Computed values

Task: estimate the PBEsol result for PtAu3Sn4 (P2/m).
Answer: ⟨dNN⟩ (Au site, 8-fold coordination) 2.833 Å